Computed values

DFT (r2SCAN) gives B on C's site next to Mg on C's site in C in Fd-3m (charge +1, C3v symmetry) a mean distance from B to 3 C neighbours (for the defect's B) of 1.521 Å and a net spin moment of 2 μB.